Calculations on the etch step (*O)SiF3 + CHF3(g) → *OCHF2 + SiF4(g) (CHF3 breaking the last Si-O back bond; once the site has reacted with 2 HF) on (101) face of low cristobalite (SiO2) bearing 4.9 F atoms per nm² (1.63 nm² surface cell) with HSE06-D3(BJ)//r2SCAN+rVV10 (remark: not checked against measurements) yield an E_ads of the reactant (negative if bound) of -0.15 eV, an energy of the separated products relative to the separated reactants of 0.05 eV, a ΔE (separated reactants → adsorbed products) of -0.16 eV and a desorption energy of the gas-phase product of 0.20 eV. Calculations on the etch step (*Si)SiCl3 + HCl(g) → *SiH + SiCl4(g) (HCl breaking the last Si-Si back bond; once the site has reacted with 2 HCl) on Si(100)(2×1)-Cl, one Cl atop each dimer atom (1.18 nm² surface cell) with HSE06-D3(BJ)//r2SCAN+rVV10 (remark: not checked against measurements; includes the strain of a crowded layer) yield a reactant adsorption energy before reaction (negative means binding) of -0.17 eV.